tetragonal SrC2 (I4/mmm) by HSE06@PBE => calculated minimum direct band gap 3.760 eV
chalcopyrite NaPN2 (I-42d), +4.5% biaxial strain in the (001) plane, other dimensions held by DFT-PBEsol => calculated minimum direct band gap 4.300 eV
zinc-blende ZnSe (F-43m) by PW91 => calculated minimum direct band gap 1.156 eV [experiment: band gap = 2.69 eV]
lithium bismuthide (Fm-3m, No. 225), cell parameters taken from Li3Sb by DFT (LDA) => calculated minimum direct band gap 1.774 eV